Simulation summary

At the GGA-PBEsol level, CsCdI2Br [Fmmm] shows a maximum zone-centre vibrational frequency of the computational cell of 136.3 cm-1 and a ΔE vs. Pmmm order of 18.16 meV per atom. According to GGA-PBE, tetragonal LaYSc2O6 [P4/mmm] has an enthalpy of formation of -3.21 eV/atom. At the GGA-PBEsol level, FeCoPdMn [Pmmm] shows a mass per unit volume of 9.680 g/cm3, a mean nearest-neighbour distance of 2.554 Å, an a of 3.595 Å, a b-axis lattice constant of 3.627 Å, a lattice constant c of 3.632 Å and an average Mn-site bond length (12 nearest neighbors) of 2.559 Å. According to GGA-PBEsol, NiS [P42/mmc] (on the lattice of PtS) has a mean nearest-neighbour distance of 2.306 Å and an average Ni-site bond length (4 nearest neighbors) of 2.306 Å.